## AuNiCa2N [P4/mmm], neutral nitrogen-site vacancy, 30-atom simulation cell
DFT-r2SCAN results
electronic DOS in a window of about ±0.4 eV centered on the Fermi energy: 0.432 states/eV per atom
degree of spin polarisation around E_F: -11.77 %
cell spin magnetic moment: 2.032 μB
maximum site-projected spin moment: 0.444 μB

## K2TeBr4I2 [C2/m]
DFT-PBEsol results
bulk modulus B: 11 GPa